DFT results

With HSE06, we obtain for interstitial C next to interstitial F in 4H-SiC (space group P63mc) (remark: the host may rearrange around C_i–F_i(+3); shallow levels aren't counted) a most positive stable charge state of 3 e.

Calculations on Nb on Hf's site next to S on O's site in monoclinic HfO2 (space group P21/c) with HSE06 (remark: Nb_Hf–S_O(+7) may not be converged; a level of Nb_Hf–S_O may be missing; shallow levels aren't counted) yield a most positive stable charge state of 7 e.

Calculations on a substitutional iron impurity at the gallium site (Fe_Ga) in wurtzite GaN with HSE06 (remark: shallow levels aren't counted) yield a most positive stable charge state of 0 e and a minimum stable charge of -1 e.

Calculations on Al on Si's site next to Au on Si's site in diamond cubic Si (space group Fd-3m) with HSE06 (remark: shallow levels aren't counted) yield a most positive stable charge state of 1 e and a minimum stable charge of -2 e.